Calculated properties

We ran r²SCAN on CsNaLiNiO2 (I-4m2) and found that its formation energy from the elements is -1.16 eV per atom. When Al$_{4}$B$_{3}$P$_{3}$As$_{4}$ (R3m) is calculated with vdW-DF-C09 (remark: doubtful: it includes the strain energy of another functional's geometry), the formation energy from the elements is -0.11 eV per atom. When PtNi$_{2}$Si$_{4}$ (R-3m) is calculated with GGA-PBEsol, the formation energy from the elements is -0.56 eV per atom. When MgCd$_{2}$SSe$_{2}$ (Imm2) is calculated with GGA-PBEsol, the formation energy from the elements is -0.82 eV per atom. We ran PET-OMat-S (machine-learned potential) on NbCo$_{4}$Pt (F-43m) and found that its formation energy from the elements is -0.22 eV per atom. When Ge$_{6}$STe$_{5}$ (C2/m) is calculated with GGA-PBEsol, the formation energy from the elements is -0.11 eV per atom. When In2Al5N6As (R3m) is calculated with GGA-PBEsol, the formation energy from the elements is -0.75 eV per atom. We ran rVV10 on Pd$_{2}$Se$_{3}$ (R-3m) and found that its formation energy from the elements is -0.22 eV per atom.